First-principles data

| formula | space group | method | V/N [Å³ per atom] |
|---|---|---|---|
| ordered CdSe0.25Te0.75 | P-4m2, #115 | DFT-r2SCAN | 33.6 |